4H-carborundum in P63mc, no. 186, Fe substitutional on Si, site 2b, first coordination shell 4 × C, average site–C distance 1.89 Å by r2SCAN with HSE06 band edges (remark: less sure for a partly filled d or f shell; the host's gap may be too narrow; this method missed its lab check) -> (2+/+) thermodynamic transition level above the valence band edge 0.34 eV, (2+/+) thermodynamic transition level below the conduction band edge 2.79 eV, (+/0) thermodynamic transition level above the valence band edge 0.91 eV, (+/0) thermodynamic transition level below the conduction band edge 2.23 eV, (0/−) thermodynamic transition level above the valence band edge 1.43 eV, (0/−) thermodynamic transition level below the conduction band edge 1.71 eV
aluminium nitride, Ir substitutional on Al by HSE (remark: a charge may not be stable) -> lowest value of q among the stable charge states -4 e